compound, symmetry, system, theory, result
ordered Zr0.5Ti0.5Si, "Pmn2_1, no. 31", -, DFT (PBEsol), density of states within about 0.2 eV of the Fermi level 0.290 states/eV per atom
tungsten sulfide selenide, -, "freestanding sheet, uniaxial strain of +2.25% parallel to the shortest primitive vector", GFN1-xTB (tight binding), theoretical band gap 1.94 eV
Li4OI2, -, freestanding sheet, DFT (PBEsol), electron affinity 1.56 eV
PbNiRbF7, "Cmcm, no. 63", -, PBE+U, "theoretical gap between filled and empty bands at the mesh's k-points, which can be wider than the band gap (0 if under 0.1 eV) 1.99 eV"
AlGa2As3, "P3m1, no. 156", -, HSE06@PBE, theoretical smallest direct gap 1.637 eV
ordered Al0.125Sc0.75In0.125N, "C2/m, no. 12", -, SevenNet-0 (machine-learned potential), bulk modulus 205 GPa
MoReO6, "P4mm, no. 99", under uniaxial strain of +3% in the [100] direction, DFT (PBEsol), lattice constant c 3.787 Å; density 5.766 g/cm³; mean distance to the nearest neighbour 1.854 Å; shortest distance from O to its first shell of neighbours 1.812 Å; longest distance from O to its first shell of neighbours 1.975 Å; mean transverse strain -1.066 %
D022 tantalum trialuminide, -, under uniaxial strain of -1% in the [110] direction, rev-vdW-DF2, density of states within about 0.2 eV of the Fermi level 0.151 states/eV per atom; mean Fermi velocity 3.499 10⁵ m/s